Calculated properties

PdClF2 (P1, no. 1) / DFT (r2SCAN) / mean Bader charge on palladium atoms 1.39 e / mean Bader charge on chlorine atoms -0.21 e / mean Bader charge on fluorine atoms -0.59 e
Na2BaPbO4 (I-42m, no. 121) / r2SCAN + SOC / spin splitting of the valence band 28 meV / valence-band spin-splitting constant 0.13 eV Å / conduction-band spin splitting 0.00 meV